Calculated properties

formula; space group; case; theory; computed band gap E_g [eV]
Lu2OSeF2; R-3m; +2% biaxial strain in the (11-20) plane, other dimensions held; DFT-HSE06; 3.6